When Tm$_{5}$Ru$_{2}$O$_{12}$ in C2/m is calculated with DFT-r2SCAN, the conduction-band effective mass is 6.80 m₀.

When PtAg$_{2}$Ga$_{8}$ in C2/m is calculated with DFT-r2SCAN, the Re ε$_{r}$ at 633 nm wavelength is -15 and the imaginary part of the dielectric constant at a wavelength of 633 nm is 37.

When ordered Nb$_{3}$In$_{0.5}$Ga$_{0.5}$ in R$\bar{3}$ is calculated with DFT-r2SCAN, the nearest-neighbour spacing d(Nb–Nb) is 2.55 Å, the NN Nb–Ga separation is 2.86 Å and the NN Nb–In separation is 2.93 Å.

When Mn$_{4}$Rh$_{8}$Ga$_{3}$Ge in R$\bar{3}$m is calculated with DFT-r2SCAN, the saturation magnetic polarisation J$_{s}$ is 0.96 T and the degree of spin polarisation at the Fermi energy is 42 %.

When Tc3Se4F in P-1 is calculated with r2SCAN+rVV10, the magnetic moment is 0.00 μ_B/atom.

We ran DFT-HSE06 on TlAgMnCl$_{4}$ in P2$_{1}$/m and found that its computed E$_{gap}$ is 4.27 eV.

When BaRuSnP in P4/nmm is calculated with r2SCAN+rVV10, the partial DOS of Ba 5d states at E$_{F}$ per eV and Ba atom is 0.28, the partial DOS of Ru 4d states at E$_{F}$ per eV and Ru atom is 0.25, the partial DOS of Sn 5s states at E$_{F}$ per eV and Sn atom is 0.051, the partial DOS of Sn 5p states at E$_{F}$ per eV and Sn atom is 0.56 and the partial DOS of P 3p states at E$_{F}$ per eV and P atom is 0.13.

When TiV$_{2}$Al in F$\bar{4}$3m is calculated with DFT-r2SCAN, the perceptual lightness L* is 76, the a* value is 3, the CIELAB yellow-blue coordinate b* is 0.00 and the C* value in CIELAB color space is 3.

We ran DFT-r2SCAN on SrCuO$_{2}$I in Cmcm and found that its E$_{f}$ is -1.63 eV atom⁻¹.

When LuCu$_{3}$S$_{3}$ in R$\bar{3}$ is calculated with DFT-r2SCAN, the mean atomic volume is 17.0 Å^3/atom.

We ran DFT-r2SCAN on Tl$_{2}$CrO$_{4}$ in C2/m and found that its conduction-band effective mass is 2.40 m₀.

We ran r2SCAN+rVV10 on Pb2ScPaS6 in R3 and found that its E$_{f}$ is -1.41 eV atom⁻¹.